At the r²SCAN+rVV10 with HSE06 band edges level, a Mg dopant on a Cu site in AgCuCdSnSe4 in I-4, tetragonal shows a (0/+) donor level above the valence band of 0.61 eV and a (0/+) donor level below the conduction band of 0.01 eV.
At the r2SCAN meta-GGA level, B on Ga's site in wurtzite GaN in P63mc shows a (0/+) donor level above the valence band of -0.42 eV.
At the DD-RSH-CAM level, a Ta dopant on a U site in Li4UO5 in I4/m, tetragonal shows a (−/+) transition level above the valence band of 2.04 eV and a (−/+) transition level below the conduction band of 3.78 eV.
At the r²SCAN with HSE06 band edges level, a N antisite on the S site in Ca(SCN)2 in C2/c, monoclinic shows a (0/+) donor level above the valence band of 0.51 eV, a (0/+) donor level below the conduction band of 4.08 eV, a (−/0) acceptor level above the valence band of 1.40 eV and a (−/0) acceptor level below the conduction band of 3.19 eV.
At the r²SCAN with HSE06 band edges level, the O vacancy in monoclinic Sc2O3 (Wyckoff site 4i, x = 0.03, y = 0, z = 0.66) (remark: further charges may be stable) shows a (+/2+) double donor level above the valence band of 3.55 eV, a (+/2+) double donor level below the conduction band of 1.68 eV, a (0/+) donor level above the valence band of 4.04 eV and a (0/+) donor level below the conduction band of 1.19 eV.
At the HSE06 hybrid DFT level, a Pd antisite on the Cd site in CdPdF6 in R-3, rhombohedral shows a (+/2+) double donor level above the valence band of 0.34 eV, a (+/2+) double donor level below the conduction band of 3.74 eV, a (0/+) donor level above the valence band of 1.48 eV and a (0/+) donor level below the conduction band of 2.60 eV.
At the DD-RSH-CAM level, Na on Ta's site in NaTa3O8 in Ibam (site 8j at 0.24 0.26 0) shows a (−/+) transition level above the valence band of 2.43 eV and a (−/+) transition level below the conduction band of 2.80 eV.
According to DD-RSH-CAM, K vacancy in K2Au2SnS4 in P-1 (site 2i at 0.03 0.26 0.08) (remark: further charges may be stable) has a (−/0) acceptor level above the valence band of 0.73 eV and a (−/0) acceptor level below the conduction band of 2.74 eV.
At the DD-RSH-CAM level, the O vacancy in Ca2PtSnO6 in P21/c, monoclinic (crystallographic site 4e, x/a = 0.14, y/b = 0.2, z/c = 0.45) shows a (+/2+) double donor level above the valence band of 0.85 eV, a (+/2+) double donor level below the conduction band of 2.86 eV, a (0/+) donor level above the valence band of 1.93 eV, a (0/+) donor level below the conduction band of 1.78 eV, a (−/0) acceptor level above the valence band of 3.21 eV and a (−/0) acceptor level below the conduction band of 0.50 eV.
According to r²SCAN with HSE06 band edges, a Be dopant on a B site in BaHf(BO3)2 in R-3c, rhombohedral (remark: further charges may be stable) has a (−/0) acceptor level above the valence band of 1.35 eV and a (−/0) acceptor level below the conduction band of 5.24 eV.
At the HSE06 hybrid DFT level, Ga vacancy in Sc3Ga5O12 in Ia-3d (site 24d at 0.38 0 0.25) shows a (2+/3+) triple donor level above the valence band of 1.19 eV, a (2+/3+) triple donor level below the conduction band of 4.25 eV, a (+/2+) double donor level above the valence band of 1.58 eV, a (+/2+) double donor level below the conduction band of 3.87 eV, a (3−/+) transition level above the valence band of 2.23 eV and a (3−/+) transition level below the conduction band of 3.21 eV.
At the r²SCAN with HSE06 band edges level, interstitial H in CaGa2As2 in R-3m shows a (−/0) acceptor level above the valence band of 0.01 eV and a (−/0) acceptor level below the conduction band of 0.39 eV.